Task: estimate the DFT-PBEsol result for In6AlP4As3 [R3m] (-0.5% uniaxial strain along [0001]).
Answer: volume 25.7 Å³ per atom

Q: What does DFT-PBE give for ordered In0.5Ga0.5As [P3m1] (-2% biaxial strain in the (10-10) plane)?
A: The lowest optical phonon at the zone centre (negative if imaginary) is 41.44 cm⁻¹.

Task: estimate the optB88-vdW result for PbZnTe2 [P3m1].
Answer: theoretical band gap 0.43 eV

Q: What does PBE+U give for NaNi2BiO4 [P4/nmm]?
A: The volume is 15.0 Å³ per atom.

Task: estimate the DFT-PBEsol result for SnSiO4 [P21].
Answer: hole mass (harmonic mean over directions) 4.577 m_e

Task: estimate the PET-OMAD-S (machine-learned potential) result for CdHgMg2Se4 [Pmm2] (+3% shear strain between [010] and [100]) (remark: without LO-TO splitting).
Answer: highest zone-center phonon frequency 276 cm⁻¹

Task: estimate the MACE-MPA-0 (machine-learned potential) result for Sr3Nb2TiO9 [P-3m1] (+1.5% uniaxial strain along [0001], other dimensions held).
Answer: energy relative to the unstrained cell 2.364 meV/atom and uniaxial stress, positive in tension 3.790 GPa

Task: estimate the DFT-PBE result for Zr2HfO6 [P-3m1] (at 7.5 GPa).
Answer: theoretical smallest direct gap 3.784 eV